{"formula": "layer of atomic N on the Al-terminated θ-CuAl2(001) surface", "case": "θ_N = 9.6 atoms/nm²", "xc": "RPBE on rescaled rev-vdW-DF2 geometries", "remark": "the same calculation in rev-vdW-DF2 missed its lab check on pure metals; the layer reconstructs the surface, and other reconstructions may be lower; metastable, as a structure with another adatom moved lies lower", "mean adsorption energy per N atom (N taken from gaseous NH3 minus 3/2 H2, negative if exothermic) [eV]": -0.18}
{"formula": "layer of atomic N on the Ni/Si-terminated NiSi(111) surface", "case": "axes b < a < c, 10.4 N atoms/nm²", "xc": "r2SCAN+rVV10 on rescaled rev-vdW-DF2 geometries", "remark": "the same calculation in rev-vdW-DF2 missed its lab check on pure metals", "mean adsorption energy per N atom (N taken from gaseous NH3 minus 3/2 H2, negative if exothermic) [eV]": 0.18}
{"formula": "layer of atomic N on the Ir(111) surface", "case": "θ_N = 10.3 atoms/nm²", "xc": "BEEF-vdW on rescaled rev-vdW-DF2 geometries", "remark": "the same calculation in rev-vdW-DF2 missed its lab check on pure metals; metastable, as a structure with two adatoms bonded lies lower", "mean adsorption energy per N atom (N taken from gaseous NH3 minus 3/2 H2, negative if exothermic) [eV]": 1.34}